Within PBEsol, Sc$_3$RuAg$_2$ intermetallic (P4/mmm, no. 123) is found to have a mean atomic volume of 18.1 Å³ per atom.

Al$_3$P$_2$As (Imm2, no. 44) (+1.5% (100) biaxial strain) was studied in mBEEF, where its mean atomic volume equals 21.6 Å³ per atom.